the gas-phase reaction ZrI4 + H2S → ZrI3(SH) + HI was studied in ωB97M(2)//PBE0-D3(BJ) (remark: not checked against measurements; the barrier from the reactants' complex may be much higher), where its ΔH^‡ at 298 K for one step, referenced to isolated reactants equals 72.5 kJ mol⁻¹.
Within ωB97M(2)//PBE0-D3(BJ), the gas-phase reaction AlH2(NiPr2) → AlH + HNiPr2 (remark: not checked against measurements; the program warned about an electronic state) is found to have a ΔH‡ (298 K), one step of 277.0 kJ mol⁻¹.
the gas-phase reaction AsH2(OMe) → AsH + MeOH was studied in ωB97M-V//PBE0-D3(BJ) (remark: not checked against measurements; the products need a change of spin), where its ΔH‡ (298 K), one step equals 212.1 kJ mol⁻¹, its G_TS − G_reactants at 298 K and 1 bar, single step equals 210 kJ mol⁻¹, its G_TS − G_reactants at 500 K and 1 bar, single step equals 209 kJ mol⁻¹ and its G_TS − G_reactants at 700 K and 1 bar, single step equals 208 kJ mol⁻¹.
Within PBE0-D3(BJ)//ωB97X-D3(BJ), the gas-phase abstraction Ti(N(CH3)2)3Cp + H → Ti(CH3NCH2)(N(CH3)2)2Cp + H2 (remark: the same calculation in ωB97M-V missed its lab check on activation energies) is found to have a 298 K activation enthalpy for the doublet channel measured from the separated-reactant asymptote of -8.1 kJ mol⁻¹.
the gas-phase reaction MoOCl4 + Si(OH)(OSiH3)3 → MoO(OH)Cl3 + SiCl(OSiH3)3 (second reactant: a molecular model of a lone silanol; surface modeled: silica) was studied in r²SCAN-D4//ωB97X-D3(BJ) (remark: not checked against measurements), where its enthalpic barrier at 298 K from infinitely separated reactants along the singlet reaction path equals 53.4 kJ mol⁻¹.
Within CCSD(T)//PBE0-D3(BJ), the gas-phase reaction Ti(NEtMe)(OMe)3 → TiH(OMe)3 + MeN=CHMe (remark: not checked against measurements) is found to have a ΔH‡ (298 K), one step of 175.0 kJ mol⁻¹.
Within ωB97M(2)//PBE0-D3(BJ), the gas-phase reaction WO2F2 + H2 → WO2HF + HF (remark: not checked against measurements) is found to have a ΔH^‡ at 298 K for one step, referenced to isolated reactants of 135.3 kJ mol⁻¹.
Within r²SCAN-D4//ωB97X-D3(BJ), the addition reaction MoOF4 + H2O → Mo(OH)2F4 in the gas phase (remark: not checked against measurements) is found to have an enthalpic barrier at 298 K from infinitely separated reactants along the singlet reaction path of 78.6 kJ mol⁻¹.
the gas-phase reaction Hf(CH3)2Cp2 + SiH3NHSiH3 → Hf(N(SiH3)2)(CH3)Cp2 + CH4 (second reactant: a molecular model of an imide bridge; surface modeled: silicon nitride) was studied in PW6B95-D3(BJ)//ωB97X-D3(BJ) (remark: not checked against measurements), where its enthalpic barrier at 298 K from infinitely separated reactants along the singlet reaction path equals 39.5 kJ mol⁻¹.
the gas-phase reaction Mo(MeCp)(CO)(NO) + Si(NH2)4 → MoH(NHSi(NH2)3)(MeCp)(CO)(NO) (second reactant: a molecular model of an amino group; surface modeled: silicon nitride) was studied in ωB97M-V//ωB97X-D3(BJ) (remark: not checked against measurements), where its enthalpic barrier at 298 K from infinitely separated reactants along the singlet reaction path equals -1.4 kJ mol⁻¹.
Within ωB97M(2)//PBE0-D3(BJ), the gas-phase reaction Si(CH3)3(OH) → Si(CH2)(CH3)2 + H2O (remark: the same calculation in ωB97M-V missed its lab check on main-group barriers; the saddle lies below the separated products) is found to have an enthalpy of activation at 298 K for a single step of 302.7 kJ mol⁻¹.
the gas-phase ligand exchange SiBr4 + Al(CH3)2Cl → SiBr3Cl + Al(CH3)2Br was studied in PBE0-D3(BJ)//ωB97X-D3(BJ) (remark: not checked against measurements), where its enthalpic barrier at 298 K from infinitely separated reactants along the singlet reaction path equals 49.7 kJ mol⁻¹.
Within PBE0-D3(BJ), the gas-phase reaction Al(CH3CH(CH2)CH3)2(EtCp) → AlH(CH3CH(CH2)CH3)(EtCp) + CH3C(CH2)CH3 (remark: the same calculation in ωB97M-V missed its lab check on main-group barriers) is found to have an enthalpy of activation at 298 K for a single step of 132.0 kJ mol⁻¹ and a ΔS‡(298 K, 1 bar), single step of -7 J/(mol K).
Within rev-vdW-DF2//PBE0-D3(BJ), the gas-phase reaction AlH(CH3)Cl → Al(CH2)Cl + H2 (remark: the same calculation in ωB97M-V missed its lab check on main-group barriers) is found to have an enthalpy of activation at 298 K for a single step of 276.4 kJ mol⁻¹.
Within rev-vdW-DF2//PBE0-D3(BJ), the gas-phase reaction CH3CH(CH3)NH2 → CH3CHCH2 + NH3 (remark: the same calculation in ωB97M-V missed its lab check on main-group barriers) is found to have an enthalpy of activation at 298 K for a single step of 258.9 kJ mol⁻¹.
the gas-phase reaction WO2(OtBu)2 → WO2(OH)(OtBu) + Me2C=CH2 was studied in ωB97M-V (remark: not checked against measurements), where its ΔH‡ (298 K), one step equals 174.8 kJ mol⁻¹, its G_TS − G_reactants at 298 K and 1 bar, single step equals 170 kJ mol⁻¹, its G_TS − G_reactants at 500 K and 1 bar, single step equals 167 kJ mol⁻¹, its G_TS − G_reactants at 700 K and 1 bar, single step equals 165 kJ mol⁻¹ and its one-step activation entropy at 298 K and 1 bar equals 17 J/(mol K).
the gas-phase reaction IrF6 + NH3 → IrF5(NH2) + HF was studied in PBE0-D3(BJ) (remark: not checked against measurements; the barrier from the reactants' complex may be much higher), where its ΔH^‡ at 298 K for one step, referenced to isolated reactants equals 97.2 kJ mol⁻¹ and its entropy of activation at 298 K and 1 bar (elementary step, from separated reactants) equals -97 J/(mol K).
Within r²SCAN-D4//PBE0-D3(BJ), the gas-phase reaction SiF3(OEt) → SiF3(OH) + C2H4 (remark: not checked against measurements) is found to have a ΔH‡ (298 K), one step of 227.4 kJ mol⁻¹.
the gas-phase reaction MoOCl4 + HOSiH2OSiH2OH → MoO(OSiH2OSiH2OH)Cl3 + HCl (second reactant: a molecular model of a pair of neighbouring silanols; surface modeled: silica) was studied in r²SCAN-D4//ωB97X-D3(BJ) (remark: not checked against measurements; a proton relay through the neighboring OH wasn't searched, and can be far lower), where its enthalpic barrier at 298 K from infinitely separated reactants along the singlet reaction path equals -8.4 kJ mol⁻¹.
Within r²SCAN-D4//PBE0-D3(BJ), the gas-phase reaction TiI4 + HF → TiFI3 + HI (remark: not checked against measurements; the barrier from the reactants' complex may be much higher) is found to have a ΔH^‡ at 298 K for one step, referenced to isolated reactants of 19.9 kJ mol⁻¹.
Within PBE0-D3(BJ), the gas-phase reaction SiH3(OMe) → SiH2 + MeOH (remark: not checked against measurements; the saddle lies below the separated products) is found to have a ΔH‡ (298 K), one step of 303.8 kJ mol⁻¹ and a one-step activation entropy at 298 K and 1 bar of 3 J/(mol K).
the gas-phase reaction Zr(OMe)3(OEt) → Zr(OH)(OMe)3 + C2H4 was studied in r²SCAN-D4//PBE0-D3(BJ) (remark: not checked against measurements), where its ΔH‡ (298 K), one step equals 256.9 kJ mol⁻¹.
Within PBE0-D3(BJ), the gas-phase reaction VI4 + H2O → VI3(OH) + HI (remark: not checked against measurements; the barrier from the reactants' complex may be much higher) is found to have a ΔH^‡ at 298 K for one step, referenced to isolated reactants of 40.0 kJ mol⁻¹ and an entropy of activation at 298 K and 1 bar (elementary step, from separated reactants) of -126 J/(mol K).
the gas-phase reaction Y(EtCp)3 + H2O → Y(EtCp)2(OH) + EtCpH was studied in r²SCAN-D4//PBE0-D3(BJ) (remark: not checked against measurements; the saddle lies below the separated products; the barrier from the reactants' complex may be much higher), where its ΔH^‡ at 298 K for one step, referenced to isolated reactants equals -16.5 kJ mol⁻¹.
the gas-phase reaction SnMe3(NHMe) → SnHMe3 + HN=CH2 was studied in ωB97M(2)//PBE0-D3(BJ) (remark: not checked against measurements), where its ΔH‡ (298 K), one step equals 259.7 kJ mol⁻¹.
Within ωB97M(2)//PBE0-D3(BJ), the gas-phase reaction RuF3 + NH3 → RuF2(NH2) + HF (remark: not checked against measurements; the saddle lies below the separated products; the reactants first form a complex; the products need a change of spin; the barrier from the reactants' complex may be much higher) is found to have a ΔH^‡ at 298 K for one step, referenced to isolated reactants of -43.6 kJ mol⁻¹.
the gas-phase reaction SbH2(OMe) → SbH3 + HCHO was studied in ωB97M-V//PBE0-D3(BJ) (remark: not checked against measurements), where its ΔH‡ (298 K), one step equals 239.7 kJ mol⁻¹, its G_TS − G_reactants at 298 K and 1 bar, single step equals 241 kJ mol⁻¹, its G_TS − G_reactants at 500 K and 1 bar, single step equals 241 kJ mol⁻¹ and its G_TS − G_reactants at 700 K and 1 bar, single step equals 242 kJ mol⁻¹.
the ligand redistribution MoOF4(g) + SiH2Cl2(g) → MoH(O)F3(g) + SiHCl2F(g) was studied in CCSD(T)//ωB97X-D3(BJ) (remark: not checked against measurements; its basis overbinds saddles with such heavy atoms, so the barrier is probably too low), where its enthalpic barrier at 298 K from infinitely separated reactants along the singlet reaction path equals 65.9 kJ mol⁻¹.
Within ωB97M-V//ωB97X-D3(BJ), the ligand redistribution MoO2Cl2(g) + AlH(CH3)2(g) → MoH(O)2Cl(g) + Al(CH3)2Cl(g) (remark: not checked against measurements; the saddle lies below the separated products) is found to have an enthalpic barrier at 298 K from infinitely separated reactants along the singlet reaction path of -92.3 kJ mol⁻¹.
the gas-phase oxidative addition MoCp2 + SiH4 → MoH(SiH3)Cp2 was studied in r²SCAN-D4//ωB97X-D3(BJ) (remark: the same calculation in ωB97M-V missed its lab check on activation energies; spin-contaminated), where its enthalpic barrier at 298 K from infinitely separated reactants along the singlet reaction path equals 29.9 kJ mol⁻¹.
Within PW6B95-D3(BJ)//ωB97X-D3(BJ), gas-phase ligand exchange between Ni(CH2CHCH2)Cp and SiH2Cl2 to form NiHCp and SiHCl2CH2CHCH2 (remark: not checked against measurements; the saddle lies below the separated products; part of the path wasn't followed, so the barrier may be higher) is found to have an enthalpic barrier at 298 K from infinitely separated reactants along the singlet reaction path of 78.8 kJ mol⁻¹.
the gas-phase reaction SiH2(CH3)2 → Si(CH3)2 + H2 was studied in optB88-vdW//PBE0-D3(BJ) (remark: the same calculation in ωB97M-V missed its lab check on main-group barriers), where its enthalpy of activation at 298 K for a single step equals 251.6 kJ mol⁻¹.